First-principles data

SOGGA predicts that rhombohedral Ca3W2O9 in R-3m has an E_form of -2.62 eV/atom.
SevenNet-l3i5 (machine-learned potential) predicts that trigonal InAl5As3P3 in P3m1 has an E_form of -0.50 eV/atom.
hybrid DFT (HSE06) gives monoclinic CsK2Au3Br6 in C2/m an E_form of -1.11 eV/atom.
PET-OMAD-S (machine-learned potential) predicts that rhombohedral In4AlPSb4 in R3m has an E_form of -0.08 eV/atom.